According to DFT-r2SCAN, interstitial Zn diffusion in zinc-blende BN (path: the lowest for long-range travel, charge 0) (remark: not checked against measurements) has a lowest principal component of the activation elastic dipole tensor, transition state minus the orientation average of the ground state (positive if the crystal expands) of -24.5 eV, a middle principal value of the elastic dipole difference between the transition state and the orientational average of the ground state, positive for expansion of -4.8 eV and a maximum eigenvalue of the elastic dipole difference P_saddle − ⟨Pgs⟩, with ⟨ ⟩ the average over orientations (positive = expansive) of 15.9 eV.